According to GGA-PBEsol, Ag2BiGaS4 [I-42m] (remark: doubtful) has a ⟨ε∞⟩ of 8.775 and a n_avg (long-wavelength limit, mean over directions) of 2.962.

At the GGA-PBEsol level, ordered Ga0.5Al0.5As [P-4m2] (remark: doubtful) shows a ⟨ε∞⟩ of 11.41 and a n_avg (long-wavelength limit, mean over directions) of 3.379.

When NaH6PO6 (P212121) at ambient pressure is measured, the refractive index is 1.4629 (single value). At the r2SCAN+D3(BJ)-ATM level, NaH6PO6 [P2_12_12_1] (at 7.5 GPa) shows a ⟨ε∞⟩ of 2.371 and a n_avg (long-wavelength limit, mean over directions) of 1.540.

According to GGA-PBEsol, Fr2KScCl6 [Fm-3m] has a ⟨ε∞⟩ of 2.918, a lowest photon energy hν with α ≥ 10 μm⁻¹ of 4.370 eV, a R(589 nm) of 9.171 %, an optical constant n at 589 nm of 1.869, an extinction coefficient at 589 nm of 0.000 and an optical constant n at 193 nm of 1.723.

According to GGA-PBEsol, Na4HgP2 [R-3m] (-1.5% uniaxial strain along [0001]) (remark: doubtful) has a ⟨ε∞⟩ of 6.105 and a n_avg (long-wavelength limit, mean over directions) of 2.471.

At the GGA-PBEsol level, Ba2SrUO6 [R-3] shows a ⟨ε∞⟩ of 4.253, a n_avg (long-wavelength limit, mean over directions) of 2.062 and a signed birefringence (nε − nω) of -0.026.

At the GGA-PBEsol level, LuBiO4 [P2_1/c] (remark: doubtful) shows a ⟨ε∞⟩ of 6.915 and a n_avg (long-wavelength limit, mean over directions) of 2.630.

According to EV93, Na2Ba2UO2S4 [P-1] (+4.5% biaxial strain in the (001) plane, other dimensions held) has a ⟨ε∞⟩ of 4.459 and a n_avg (long-wavelength limit, mean over directions) of 2.111.